Calculated properties

Calculations on Ag₃₂Zr₈TeSe₃₁ in Cm with HSEsol yield a density of 6.14 g/cc and a decomposition energy ΔE_d (compound minus competing phases) of 26 meV atom⁻¹. With RPBE, we obtain for an intermetallic Hf₆CoAl₂(112̄0) slab in P6̄2m a ΔE_ads(CO) at the RPBE level of -2.964 eV. Calculations on oxygen at an interstitial site (Oᵢ) in magnesium cadmium telluride Mg₃CdTe₄ in P4̄m2 with r2SCAN+rVV10 yield a binding energy E_b of one inserted O atom of 1.31 eV, a volume change on inserting one O atom of 3.1 Å³ and a change in the cell's net magnetic moment due to a single oxygen interstitial of 0.00 μB. With r²SCAN, we obtain for Hf₂ON₂ in P1 a compression modulus of 226 GPa. Calculations on Hg₄CdSe₄S in I4̄m2 with r2SCAN+rVV10 yield an atomic volume of 28 Å³ per atom. Calculations on the magnesium titanium vanadium oxide Mg₇TiV₈O₁₆ in P1̄ with HSE yield a density of 4.73 g/cc and a decomposition energy ΔE_d (compound minus competing phases) of 22 meV atom⁻¹. Calculations on a neutral O vacancy in Ruddlesden-Popper Ba2SnO4 in I4/mmm with HSE yield a change in total supercell magnetisation on introducing a vacancy of 0.00 μB. With HSE, we obtain for La3YO6 in Ia-3 a theoretical smallest direct gap of 4.80 eV, a density of 5.75 g/cc and a decomposition energy ΔE_d (compound minus competing phases) of 21 meV atom⁻¹. With r2SCAN+rVV10, we obtain for PbFCl-type PbIF a magnetic moment of 0.0 μB/atom. Calculations on GdHg5 in Cmmm with r²SCAN yield an E_form of -0.3 eV/atom. Calculations on the cadmium zinc oxide Cd₃ZnO₄ in Pmn2₁ with r²SCAN yield a r2SCAN electronic dielectric constant of 6.92. Calculations on ZrMo2O8 in C2/c with HSE06 with spin-orbit coupling where it matters, over all directions yield an electron band mass of 1.65 m₀. With r²SCAN, we obtain for an intermetallic HfMoTc(211) slab in Imma a work function Φ of 4.0 eV. With r2SCAN+rVV10, we obtain for cubic Mg₃N₂ (NM calculation) a density of 2.75 g/cc and an E_coh of 3.97 eV/atom. As measured, Mg3N2 (Ia-3) has a density of 2.71 g/cm³ (specific gravity) and a cohesive energy of 439.58 kcal/mol, or 3.8124 eV per atom (0 K). With r2SCANh, we obtain for Sr₁₆Y₇Bi₈SiO₄₈ in P1 a theoretical energy band gap of 1.2 eV. Calculations on the (011) surface of Cs2SeS in Imm2 with r²SCAN yield an E_surf of 0.1 J/m^2. With r²SCAN, we obtain for Na4TiO4 in Cmcm an E_form of -2.3 eV/atom. With r2SCAN+rVV10, we obtain for Sc8Te in P-62m a crystal elongation from the Wulff construction of 1.06, a flatness of the minimum-surface-energy crystal shape of 1, a relative area of the most exposed facet family in the Wulff construction of 24 %, a surface energy weighted by Wulff facet area fractions of 1.409 J/m^2, a formation energy of a 5-nanometer particle of -0.045 eV/atom and a sphericity (Wulff construction) of 0.98. With r²SCAN, we obtain for Sc₄GeSe₃ in I4/mmm an atomic volume of 21 Å³ per atom. Calculations on the barium manganese oxide BaMn₂O₄ in P2₁/m with r2SCAN+rVV10 yield a Debye sound velocity of 2.99 km s⁻¹, a highest acoustic velocity v_max over all propagation directions of 7.26 km s⁻¹, a speed of the slowest acoustic mode in its slowest direction of 1.93 km s⁻¹, a polycrystalline specific acoustic impedance ρv_L of 29.4 MRayl and a minimum lattice thermal conductivity at 300 K (Cahill model) of 0.94 W/mK. With r²SCAN, we obtain for the (11-21) surface of CaCu5 in P6/mmm a work function Φ of 3.8 eV. Calculations on tetragonal WO₃ in P4/nmm with r2SCAN+rVV10 yield a density of 6.96 g/cc, a decomposition energy ΔE_d (compound minus competing phases) of 18 meV atom⁻¹ and an E_coh of 6.55 eV/atom. When WO3 (P21/c) is measured, the cohesive energy is 2439.8 kJ/mol (atomisation enthalpy at 298 K). When WO3 (monoclinic, P21/c) is measured, the density is 7.2 g/cm³. With r²SCAN, we obtain for a (201) slab of potassium sodium magnesium oxide KNaMg₃O₄ in Cm an E_surf of 0.8 J/m^2. With revTPSS, we obtain for HfAl4C4 in P-3m1 an E_form of -0.4 eV/atom. Calculations on intermetallic BaPt₅ in P6/mmm with HSE yield a theoretical energy band gap of 0.0 eV. Calculations on NaGaO2 in Pbca with r²SCAN yield a compression modulus of 76 GPa. With r2SCAN's harmonic phonons, we obtain for Ga₂SiTe in I4̄2d a zero-point correction to E_g from r2SCAN phonons, excluding lattice expansion of -46 meV and a band gap renormalization at 300 K (fixed lattice, r2SCAN phonons) of -113 meV. With r²SCAN, we obtain for aluminum at an interstitial site (Alᵢ) in c-Zr₃N₄ in I4̄3d (remark: may include the filling of a band) a binding energy E_b of one inserted Al atom of -5.54 eV and a voltage for inserting one aluminum atom of -1.85 V. Calculations on Ag₂GeS₃ in Cmc2₁ with r²SCAN yield an acceptor ionisation energy in the hydrogen-like model of 142.6 meV, an effective acceptor Bohr radius a_A of 5.0 Å, a shallow-donor binding energy in the hydrogenic effective-mass approximation of 24.9 meV, a donor Bohr radius of 28.1 Å and a static dielectric constant for point-charge screening of 10.3. Calculations on Sr₂Ca₂P₂O in I4/mmm with HSE yield a theoretical energy band gap of 1.9 eV. With GGA-PBEsol, we obtain for the magnesium titanium nitride MgTi₅N₆ in C2/m a density of 5.16 g/cc, a decomposition energy ΔE_d (compound minus competing phases) of -7 meV atom⁻¹ and a Fermi-level density of states of 0.33 per eV per atom. With r²SCAN, we obtain for the (121) surface of Y16Al15TiO48 in P-1 an E_surf of 1.6 J/m^2.